Computed values

When ordered Na₂Mg₀.₅Cd₀.₅Cl₄ (#10) is calculated with TPSS, the calculated energy gap is 4.45 eV.

When the (110) surface of rock-salt InN (Fm-3m) (9.8 Å film) is calculated with revPBE+D3(BJ), the electron work function is 4.29 eV.

When the (100) β-gallium oxide surface (t_film = 17.9 Å) is calculated with PBEsol, the surface energy σ is 0.59 J/m2.

We ran RPBE on the (001) Ti₇C₂N₅ surface (#12) (t_film = 13.2 Å) and found that its electron work function is 2.60 eV.